First-principles data

regular Si-Si bond plus added chlorine in the near-interface region of SiO2-covered Si(001) (model 2), located in Si, interface 1 at a distance of 1.9 Å | TASK (remark: one site in one model; a metastable level in HSE06; the defect moves or rebonds away from this site; includes a wider rearrangement of the stack; a lower state of another sort isn't counted; the same calculation in HSE06 missed its lab check) | Et − Ev (+1/0), Si: 0.81 eV